DFT results

At the DFT (r2SCAN) level, Ni<sub>7</sub>Cu<sub>4</sub>Zn in P-1 shows a mean Bader charge (Ni) of -0.05 e, a mean Bader charge (Cu) of 0.02 e and a mean Bader charge (Zn) of 0.29 e.
At the DFT (r2SCAN) level, BaPt<sub>2</sub>Zn in R-3m shows a mean Bader charge (Ba) of 1.32 e, a mean Bader charge (Pt) of -0.86 e and a mean Bader charge (Zn) of 0.40 e.
At the r2SCAN+rVV10 level, BaAgInSe3 in P21/m shows a mean Bader charge (Ag) of 0.19 e, a mean Bader charge (Ba) of 1.45 e, a mean Bader charge (In) of 1.25 e and a mean Bader charge (Se) of -0.96 e.
At the DFT (r2SCAN) level, ZrNbAg<sub>2</sub>Ge<sub>4</sub> in P4mm shows a mean Bader charge (Zr) of 1.49 e, a mean Bader charge (Nb) of 1.07 e, a mean Bader charge (Ag) of -0.17 e and a mean Bader charge (Ge) of -0.56 e.
According to DFT (r2SCAN), La5Ag2Sn in I4/mcm has a mean Bader charge (La) of 1.01 e, a mean Bader charge (Ag) of -1.52 e and a mean Bader charge (Sn) of -2.00 e.
At the DFT (r2SCAN) level, In<sub>5</sub>S<sub>5</sub>Br in Pmn2<sub>1</sub> shows a mean Bader charge (In) of 1.11 e, a mean Bader charge (S) of -0.98 e and a mean Bader charge (Br) of -0.65 e.
According to DFT (r2SCAN), Sr<sub>2</sub>Au<sub>4</sub>Zn<sub>3</sub>Sn in P-4m2 has a mean Bader charge (Sr) of 1.46 e, a mean Bader charge (Au) of -1.02 e, a mean Bader charge (Zn) of 0.29 e and a mean Bader charge (Sn) of 0.27 e.
At the r2SCAN+rVV10 level, C<sub>10</sub>H<sub>9</sub>CuN<sub>3</sub>O<sub>6</sub>PV in P-1 shows a mean Bader charge (Cu) of 1.23 e, a mean Bader charge (V) of 2.24 e, a mean Bader charge (C) of 0.30 e, a mean Bader charge (P) of 3.86 e, a mean Bader charge (O) of -1.28 e and a mean Bader charge (N) of -1.33 e.
At the r2SCAN+U+rVV10 level, NaVCl<sub>4</sub> in C2/c shows a mean Bader charge (Na) of 0.88 e, a mean Bader charge (V) of 1.78 e and a mean Bader charge (Cl) of -0.66 e.
At the DFT (r2SCAN) level, Nd<sub>2</sub>Mn<sub>3</sub>Cu<sub>9</sub>As<sub>7</sub> in P-6 shows a mean Bader charge (Nd) of 1.61 e, a mean Bader charge (Mn) of 0.95 e, a mean Bader charge (Cu) of 0.12 e and a mean Bader charge (As) of -1.02 e.
According to r2SCAN+rVV10, BaLaAs2S6 in P21/c has a mean Bader charge (Ba) of 1.50 e, a mean Bader charge (La) of 1.92 e, a mean Bader charge (As) of 0.90 e and a mean Bader charge (S) of -0.87 e.
At the DFT (r2SCAN) level, MgTi<sub>4</sub>GaC<sub>2</sub> in P-6m2 shows a mean Bader charge (Mg) of 0.93 e, a mean Bader charge (Ti) of 1.14 e, a mean Bader charge (Ga) of -0.95 e and a mean Bader charge (C) of -2.23 e.